Simulation summary

Crystal	Symmetry	observed	Method	Remark	Formation energy per atom [eV atom⁻¹]
InB4P4Sb	Imm2	-	DFT-HSE06	doubtful: it includes the strain energy of another functional's geometry	-0.02
LaScPt2Ge2	P-3m1	-	DFT-r2SCAN	-	-1.21
CuAu-ordered CuInTe2	P-4m2	CuInTe2 (I-42d): formation enthalpy -107.1 kJ/mol	DFT-PBEsol	-	-0.22
Li2TlSbO4	I-42m	-	GAM	-	-1.37
Ta2W2Nb	C2/m	-	r2SCAN+SOC	-	-0.03
InSbO3	R3m	-	vdW-DF-C09	-	-1.42
MnInGaTe4	I-4	-	PET-OMat-S (machine-learned potential)	not the ground state	-0.29
Zn4AsPN6	Cm	-	MACE-MPA-0 (machine-learned potential)	-	-0.19
TaNb2VC4	P3m1	-	BEEF-vdW	-	-0.14
ZrGe2O6	Cm	-	DFT-PBEsol	-	-2.27
Bi3SbTe6	Pm	-	r2SCAN+D4	-	-0.24
ZnIn2S2Te2	P1	-	DFT-r2SCAN	-	-0.65
KInW2O8	P-3m1	-	rMS-RPBEl	-	-1.91
BaPtAs2	P2/m	-	optB88-vdW	-	-0.88
Au2CdSiSe3Te	Cm	-	DFT-HSE06	-	-0.28
YAgS2	C2	-	vdW-DF3-opt1	-	-1.47